Compound & Space group & System & Method & Remark & Result \\
\hline
MoS6SnV & P3m1 & 4 GPa & rev-vdW-DF2 & - & V/N 17.7 A^3/atom \\
CaLaTe4Y2 & P2/m & [001] axis strained uniaxially by +1.6% & DFT-r2SCAN & - & electronic density of states near the Fermi level (within about 0.2 eV) 0.527 states/eV per atom; E_strain 1.175 meV atom⁻¹; uniaxial stress (tension positive) 0.756 GPa \\
CuInMn2S4 & I-42m & - & SevenNet-0 (machine-learned potential) & without LO-TO splitting & maximum zone-center phonon frequency (no LO-TO splitting) 277 cm^-1 \\
Cd3S3Se2Sn2 & Imm2 & - & TM & - & calculated band gap 0.65 eV \\